At the r2SCAN+rVV10 level, a freestanding Hf0.5Zr0.5O2 membrane with (112) faces and 8 cation layers, derived from the tetragonal P42/nmc polymorph (indices based on a 3.6 × 3.6 × 5.2 Å unit cell, alternating Hf/Zr layers, 1 substitution(s) of 2 F for one O per 37 Å² on each side) (remark: not checked against measurements; it may have no barrier to the lower form; only metastable) shows an interlayer relaxation between cation layers 7 and 8 relative to the bulk (numbered from the surface with the higher vacuum level) of -10.2 %.
At the r2SCAN+rVV10 level, a free-standing (001) film of 10 cation layers cut from rutile (P42/mnm) TiO2 (2×2 cell, with 8 HF taken up on each face per 84 Å² cell) (remark: not checked against measurements; sensitive to the arrangement of H) shows an interlayer relaxation between cation layers 7 and 8 relative to the bulk (numbered from the surface with the higher vacuum level) of 2.1 %, an interlayer relaxation between cation layers 8 and 9 relative to the bulk (numbered from the surface with the higher vacuum level) of -1.8 % and an interlayer relaxation between cation layers 9 and 10 relative to the bulk (numbered from the surface with the higher vacuum level) of 1.8 %.